When gaseous SnMe3(SiCl3)⁺ (doublet, cation of: trimethyl(trichlorosilyl)tin) is calculated with ωB97X-D3(BJ), the center–ligand internuclear distance R(Sn–C) is 2.110 Å, the Sn–Si distance is 2.809 Å, the ∠C–Sn–C is 119 degrees and the ∠C–Sn–Si is 97 degrees.

When the gas-phase silylation Sn(CH3)4 + SiH4 → Sn(SiH3)(CH3)3 + CH4 is calculated with ωB97X-D3(BJ), the bond length r(Sn–C) (reactant 1, reacting bond) is 2.14 Å, the Mayer bond order of the reacting Sn-C bond in the first reactant is 1.02, the Hirshfeld stockholder charge of the first reactant's tin atom is 0.52 e, the length of the hydrogen–silicon bond that reacts in the second reactant is 1.48 Å and the Mayer bond order of the second reactant's reacting hydrogen–silicon bond is 0.96.

When gaseous Sn(tBu)(NMe2)2⁺ (singlet, cation of: (tert-butyl)bis(dimethylamido)tin) is calculated with ωB97X-D3(BJ), the center–ligand internuclear distance R(Sn–C) is 2.148 Å, the center–ligand internuclear distance R(Sn–N) is 1.947 Å, the C-Sn-N bond angle (min.) is 121 degrees, the largest ∠C–Sn–N is 127 degrees and the ∠N–Sn–N is 112 degrees.

We ran ωB97X-D3(BJ) on the bimolecular gas-phase exchange SnCl4 + Al(C2H5)3 → Sn(C2H5)Cl3 + Al(C2H5)2Cl and found that its interatomic distance R(Sn-C) of the newly created bond in the first product is 2.11 Å, its Mayer bond order between the newly bonded Sn and C atoms in the first product is 1.02, its partial atomic charge (Hirshfeld) on Sn in product 1 is 0.54 e, its newly formed Al–Cl bond distance in product 2 is 2.11 Å, its Mayer bond index for the Al-Cl bond formed in the second product is 1.14 and its net charge on Al in the second product from Hirshfeld population analysis is 0.56 e.